First-principles data

InSb₃S₆ (space group Cmc2₁), freestanding sheet, number of layers: 1 by PET-OMat-S+D3(BJ) (machine-learned potential) → cleavage energy Ecl 0.55 J/m2
Ag₂HfCl₆ (space group P3̄1m), freestanding sheet, 2 monolayers by r²SCAN+rVV10 → cleavage energy Ecl 0.20 J/m2
HfSnS₄ (space group P2₁/m), freestanding sheet, number of layers: 1 by SevenNet-0+D3(BJ) (machine-learned potential) → cleavage energy Ecl 0.35 J/m2
Ge₂Te₃ (space group P3̄1m), freestanding sheet, 4 monolayers by rVV10 → cleavage energy Ecl 0.46 J/m2
SnMoS₃Se (space group C2/m), freestanding sheet, 2 monolayers by r²SCAN+rVV10 → cleavage energy Ecl 0.35 J/m2
CuClI (space group C2/m), sheet, 2 layers by r²SCAN+D3(BJ) → cleavage energy Ecl 0.31 J/m2
diindium pentatelluride (In₂Te₅) (space group C2/m), freestanding sheet, 3 monolayers by HSE06+D3 → cleavage energy Ecl 0.21 J/m2
chromium silicon telluride (CrSiTe₃) (space group R3̄), freestanding sheet, number of layers: 1 by PET-OMat-S+D3(BJ) (machine-learned potential) → cleavage energy Ecl 0.43 J/m2
GeBiSbTe₄ (space group C2/m), freestanding sheet, 2 monolayers by r²SCAN+rVV10 (remark: doubtful: two programs disagree under rev-vdW-DF2) → cleavage energy Ecl 0.30 J/m2
ordered Hf₀.₈Zr₀.₂Se₂ (space group C2/m), freestanding sheet, 2 monolayers by HSE06+D3 → cleavage energy Ecl 0.26 J/m2
strontium dithionate (SrS₂O₆) (space group R3), freestanding sheet, 3 monolayers by rVV10 → cleavage energy Ecl 0.14 J/m2
Li₂SeI₆ (space group R3̄), freestanding sheet, number of layers: 1 by MACE-MPA-0+D3(BJ) (machine-learned potential) → cleavage energy Ecl 0.21 J/m2
BiSbTe3 (space group Pmn21), sheet, 2 layers by r²SCAN+D3(BJ) → cleavage energy Ecl 0.39 J/m2
TeSe₂ (space group R3̄m), freestanding sheet, 3 monolayers by optPBE-vdW → cleavage energy Ecl 0.34 J/m2
CaOCl (space group C2/m), freestanding sheet, 2 monolayers by r²SCAN+D3(BJ) → cleavage energy Ecl 0.23 J/m2
orthorhombic antimony selenide, freestanding sheet, 2 monolayers by PET-MAD-S 1.6+D3(BJ) (machine-learned potential) → cleavage energy Ecl 0.43 J/m2
SrBiSe₂F (space group P4/nmm), freestanding sheet, number of layers: 1 by rVV10 → cleavage energy Ecl 0.61 J/m2
TlOCl (space group Pmmn), sheet, 1 layer by r²SCAN+rVV10 → cleavage energy Ecl 0.22 J/m2
ZrSnS2Te2 (space group Pm), sheet, 3 layers by r²SCAN+D3(BJ) (remark: doubtful) → cleavage energy Ecl 0.35 J/m2
NbW₂S₅Te (space group Cm), freestanding sheet, number of layers: 1 by rVV10 → cleavage energy Ecl 0.47 J/m2
titanium ditelluride (TiTe₂) (space group R3̄m), freestanding sheet, 2 monolayers by rVV10 → cleavage energy Ecl 0.43 J/m2
ZrVSnSe₆ (space group Cm), freestanding sheet, number of layers: 1 by r²SCAN+D3(BJ) → cleavage energy Ecl 0.36 J/m2
TaFeTe₂ (space group P3m1), freestanding sheet, 2 monolayers by r²SCAN+rVV10 → cleavage energy Ecl 0.36 J/m2
GeSSe (space group P21/c), sheet, 1 layer by HSE06+D3 → cleavage energy Ecl 0.17 J/m2